Sr₂TiRuO₆ in P4/mmm was studied in PBEsol, where its magnetic moment per atom equals 0.01 μ_B/atom.
Within mBJ, chromium tantalate (CrTaO₄) in I4₁md (ferromagnetic) is found to have a magnetic moment per atom of 0.50 μ_B/atom.
Within LDA, Co₃Fe in Pm3̄m (remark: not the ground state) is found to have a magnetic moment per atom of 0.64 μ_B/atom.
Within PBEsol, CoAgIn5Sn in P4mm (at 1.5 GPa) is found to have a magnetic moment per atom of 0.07 μ_B/atom.
Within r²SCAN, nickel (Ni) is found to have a magnetic moment per atom of 0.73 μ_B/atom. When it is measured, the saturation moment per atom is 0.6 μB (bulk).
Within PBEsol, CoFe in Amm2 ((100) biaxial strain, ε∥ = +2.4%, ε⊥ = 0) is found to have a magnetic moment per atom of 2.18 μ_B/atom. In the lab, unstrained CoFe (Pm-3m) shows a saturation moment per atom of 2.5 μB (0 K).
Within PBEsol, pyrochlore Dy₂Hf₂O₇ (+1.5% [110] uniaxial strain) is found to have a magnetic moment per atom of 0.91 μ_B/atom.
TiVO₄ in Cmmm (-2% [001] uniaxial strain) was studied in PBE, where its magnetic moment per atom equals 0.17 μ_B/atom.
Within r²SCAN, TaMoO₄ in P2₁/c is found to have a magnetic moment per atom of 0.50 μ_B/atom.
Within PBEsol, aragonite-type neodymium orthoborate (at 3 GPa) is found to have a magnetic moment per atom of 0.60 μ_B/atom.
Within r²SCAN, NaFeTlO3 in Fddd is found to have a magnetic moment per atom of 0.00 μ_B/atom.
Within PBEsol, LuVCd in I4mm (remark: not the ground state) is found to have a magnetic moment per atom of 1.12 μ_B/atom.
MnVN₂Br₂ in P6̄m2 (-0.75% isotropic strain within the (0001) plane) was studied in rev-vdW-DF2, where its magnetic moment per atom equals 0.89 μ_B/atom.
Within PBE, Co16GeP5 in P-1 is found to have a magnetic moment per atom of 0.60 μ_B/atom.
Within PBE, IrWO₅ in Amm2 is found to have a magnetic moment per atom of 0.00 μ_B/atom.
Within LDA, Pd₂CoNiO₄ in P2/m (-1.5% [001] uniaxial strain) is found to have a magnetic moment per atom of 0.08 μ_B/atom.